Calculated properties

r2SCAN run on germanium impurity at the CSL Σ3 (112)[11̄0] symmetric tilt boundary in face-centred cubic rhodium, most stable interstitial site, one solute atom per 0.71 nm² (remark: this method missed its lab check) finished: segregation energy ΔE_seg from a bulk Rh substitutional site (negative if bound) = 0.89 eV